Calculated properties

formula, system, theory, remark, result
the reaction NO* → N* + O* on N/Ti-terminated TiN(100), -, rev-vdW-DF2, not checked against measurements, "surface reaction energy ΔE, each adsorbate in its own cell -1.08 eV"
a free-standing (001) film of 6 cation layers cut from tetragonal (P42/nmc) ZrO2, "indexed on a 3.6 × 3.6 × 5.2 Å cell, at -3% biaxial strain, bare", r2SCAN+rVV10, not checked against measurements; the k-mesh can miss a band edge, Eea relative to the bulk conduction-band edge (mean of both sides) 3.35 eV